Computed values

We ran optB88-vdW//r2SCAN+rVV10 on the reaction O-H* + CCTBA → O-Co2(CO)6(C6H10·H)* (CCTBA = dicobalt hexacarbonyl tert-butylacetylene) on amorphous SiO₂ surface with an OH density of 4.1 nm⁻² (simulation cell cross-section 1.45 nm²) (remark: not checked against measurements; one patch of a glass that a learned potential made; the reference surface relaxed to a lower form; the slab has a lower form) and found that its energy change of reaction from isolated reactants to adsorbed products is -0.70 eV.
When the reaction [C4H9S]* + Ru(tmm)(CO)3 → [C4H9S]Ru(tmm)(CO)2* + CO (Ru(tmm)(CO)3 = tricarbonyl(trimethylenemethane)ruthenium) at a full inhibitor layer of butanethiol (bound by BuSH + OH* → C4H9S* + H2O; 5.2 per nm²) on amorphous InGaZnO4 with 6.9 OH per nm² (1.16 nm² cell, gas at 10 Pa) is calculated with transition-state theory on r2SCAN+rVV10 (remark: not checked against measurements; a higher saddle may lie on the way; from a constrained structure, not a true saddle; one patch of a glass that a learned potential made; the slab has a lower form; with estimated vibrations), the Arrhenius activation energy of the surface reaction starting from the adsorbed state at 250 °C is 2.90 eV, the log10 of the prefactor of the reaction from the adsorbed state in s⁻¹ at 250 °C is 12.9, the log10 k_fwd (k_fwd in s⁻¹, adsorbed reactant) at 250 °C is -15.0, the log10 of the reverse rate constant in s⁻¹ at 250 °C is 12.4 and the log10 of the reactive sticking probability at 250 °C is -28.4.